CsLaSn2O6 (P4/mmm), -1.5% uniaxial strain along [001] by PBEsol (remark: doubtful) -> hole effective mass (harmonic mean over directions) 1.885 m_0
C32H34N2O2Se2 (P-1) by r2SCAN+rVV10 -> hole effective mass (harmonic mean over directions) 4.122 m_0
Zn2OCl2 (Fddd), +1.5% [001] uniaxial strain, lateral dimensions fixed by r2SCAN (remark: doubtful) -> hole effective mass (harmonic mean over directions) 1.208 m_0
HfGeO4 (P-4m2) by r2SCAN (remark: doubtful) -> hole effective mass (harmonic mean over directions) 1.628 m_0
Ag2Cu2TiS4 (I-42m) by PBEsol -> hole effective mass (harmonic mean over directions) 1.042 m_0
W3Se2Te4 (P3m1) by rev-vdW-DF2 -> hole effective mass (harmonic mean over directions) 0.669 m_0
Hf2Pt2S3Se5 (Pm) by r2SCAN+rVV10 -> hole effective mass (harmonic mean over directions) 0.942 m_0, median optical transition energy E_med 2.987 eV
C6H2B2Cl2O4 (P-1), under 4 GPa pressure by r2SCAN+D3(BJ) (remark: doubtful) -> hole effective mass (harmonic mean over directions) 1.266 m_0
Mg2Zn2S2TeSe (Pm) by PBEsol -> hole effective mass (harmonic mean over directions) 0.442 m_0, median optical transition energy E_med 5.497 eV
C10H8P3O6V (C2) by HSE06+D3(BJ) (remark: doubtful) -> hole effective mass (harmonic mean over directions) 4.210 m_0
C5H4N2O3Se2 (P-1) by optB88-vdW (remark: doubtful) -> hole effective mass (harmonic mean over directions) 2.526 m_0
HfO3 (Cmcm), under biaxial strain of +1% in the (010) plane, other dimensions fixed by optB88-vdW (remark: doubtful) -> hole effective mass (harmonic mean over directions) 3.140 m_0
CaPb2Te3 (I4/mmm) by LDA (remark: doubtful) -> hole effective mass (harmonic mean over directions) 0.135 m_0
InSc4N5 (I4/m), -0.75% biaxial strain in the (001) plane by PBEsol -> hole effective mass (harmonic mean over directions) 0.439 m_0, E(ε) − E(0) 1.851 meV atom⁻¹, average in-plane normal stress (+ tensile, − compressive) -3.281 GPa
tetragonal Zn3P2, uniaxially strained by -2.4% along [001] by r2SCAN -> hole effective mass (harmonic mean over directions) 0.240 m_0, E(ε) − E(0) 2.709 meV atom⁻¹, uniaxial stress σ (positive in tension) -1.866 GPa
Al6Si5 (R-3c) by PBEsol -> hole effective mass (harmonic mean over directions) 0.341 m_0